- single Cu adatom on monolayer h-BN, non-reacted adsorption configuration: rev-vdW-DF2 (remark: the same calculation in r2SCAN+rVV10 missed its lab check) E_bind vs. free atom (> 0 if bound) 0.36 eV
- the reaction W(N(CH3)2)2* → W(CH3NCH2)(N(CH3)2)* + H* on Si-terminated tetragonal WSi2(112): optB88-vdW//rev-vdW-DF2 (remark: the same calculation in rev-vdW-DF2 missed its lab check) activation barrier relative to the adsorbed reactant 0.87 eV
- amorphous InGaZnO₄, In atom (bonded to 5 O; 3.99 Å from the defect) at interstitial H (charge +1; as a hydroxyl; nearest metals Ga at 2.4 Å, Zn at 2.4 Å, Zn at 2.5 Å, Zn at 2.8 Å and Ga at 2.9 Å): HSE06 on r2SCAN geometries (remark: such values missed their lab check, which had only other elements; a learned potential made the glass; the sign means little, as η is near 1) nuclear quadrupole interaction constant C_Q(¹¹⁵In) -82 MHz
- 3C-carborundum in F-43m, Crᵢ center, atoms exchanged with reservoirs of the pure elements: r2SCAN with HSE06 band edges (remark: a lower state may be missing; not checked against measurements) defect formation energy with EF halfway between the VBM and CBM 5.26 eV, defect charge state q (EF at midgap) 1 e